DFT results

When scheelite LuNbO4 in I41/a is calculated with DFT (r2SCAN) (remark: doubtful), the electron effective mass is 2.30 electron masses. We ran DFT (r2SCAN) on PbHgTeSe in Cm, no. 8 and found that its electron effective mass is 0.51 electron masses. We ran hybrid DFT (HSE06) on Mg₂SnPbPAs₃ in P1, no. 1 and found that its electron effective mass is 0.09 electron masses. We ran DFT (PBEsol) on Sr₂SnS₃ in C2/c, no. 15 (remark: doubtful) and found that its electron effective mass is 0.56 electron masses. When K₂BaSnI₆ in R3, no. 146 is calculated with r2SCAN+D3(BJ)+SOC, the electron effective mass is 0.90 electron masses. When ScBrI₂ in P2₁/m, no. 11 is calculated with hybrid DFT (HSE06) (remark: doubtful), the electron effective mass is 1.02 electron masses. When SnGe₃S₂Se₂ in R3m, no. 160 is calculated with DFT (r2SCAN) (remark: doubtful: it relaxed to a cell whose proportions differ from the given one's by over 8%), the electron effective mass is 0.24 electron masses. We ran optPBE-vdW on Hf₂ZrS₄Se₂ in P3m1, no. 156 and found that its electron effective mass is 0.60 electron masses. We ran rVV10 on Mg₂Zn₃O₅ in R3m, no. 160 and found that its electron effective mass is 0.22 electron masses. When NaCd₂GaSe₃S in Cm, no. 8 is calculated with DFT (PBEsol), the electron effective mass is 0.13 electron masses. We ran r2SCAN+D3(BJ) on Mg4SiGeO8 in F-43m and found that its electron effective mass is 0.38 electron masses. We ran DFT (r2SCAN) on Cs4H3F in I4/mmm and found that its electron effective mass is 0.55 electron masses. We ran DFT (r2SCAN) on CsNaPH in P3m1, no. 156 and found that its electron effective mass is 0.35 electron masses. We ran DFT (PBEsol) on Rb₃GaP₂O₈ in C2/m, no. 12 and found that its electron effective mass is 0.50 electron masses. We ran TASK on In3AlSbAs3 in Pmm2 and found that its electron effective mass is 0.06 electron masses. We ran EV93 on NaGaIn₂Cl₆ in R-3, no. 148 and found that its electron effective mass is 0.76 electron masses. We ran DFT (r2SCAN) on In₂Ga₄AlP₇ in Imm2, no. 44 and found that its electron effective mass is 0.34 electron masses. We ran r2SCAN+rVV10 on Cu₂CoSiS₄ in Pc, no. 7 (remark: not the ground state; doubtful) and found that its electron effective mass is 1.88 electron masses. When B₆As₅N in P31m, no. 157 is calculated with DFT (r2SCAN), the electron effective mass is 0.32 electron masses. When Mg₂GeSiAs₄ in I-4, no. 82 is calculated with DFT (r2SCAN), the electron effective mass is 0.53 electron masses. We ran DFT (r2SCAN) on Al₄PAsSb₂ in Amm2, no. 38 and found that its electron effective mass is 0.22 electron masses. When Sc₂InGaO₆ in P-3m1, no. 164 is calculated with vdW-DF-C09, the electron effective mass is 0.28 electron masses. When YScAl₂N₄ in R3m, no. 160 is calculated with DFT (PBEsol) (remark: doubtful: the gap is so narrow that the bands may be inverted), the electron effective mass is 0.30 electron masses. We ran DFT (PBEsol) on SrBiBS₄ in C2/m, no. 12 (remark: doubtful) and found that its electron effective mass is 0.41 electron masses.